[PET-OMat-S (machine-learned potential)] tetragonal Pt5Pd2Zn (I4/mmm), platinum-site aluminum (AlPt) (next to 8 Pt and 4 Zn), 1 in 25: energy of substitution = -2.2 eV
[PBEsol] orthorhombic Pd3In2As(100) surface (Cmc21), 11.6 Å film: mean nearest-neighbour distance = 2.546 angstrom, shortest interatomic distance = 2.426 angstrom
[r2SCAN] hexagonal Co3PtNi3(0001) surface (P63/m), 6.1 Å film: mean nearest-neighbour distance = 2.459 angstrom, separation of the film's two opposite outermost atomic planes = 4.293 angstrom, shortest interatomic distance = 2.431 angstrom
[SevenNet-l3i5 (machine-learned potential)] DyPd2Sn (Fm-3m), In substituting for Sn, 1 in 8: energy of substitution = 0.2 eV